LDA + Kubo-Greenwood on PBEsol geometries gives germanium atoms randomly occupying aluminum lattice sites in Al3Sc (Pm-3m) (mean over directions with stationary atoms, defect-to-lattice-site ratio 5.8:100, or 8% of the aluminum positions) a ρ_res of 13.8 uOhm cm and a residual resistivity per unit defect concentration of 2.4 μΩ cm per % of sites.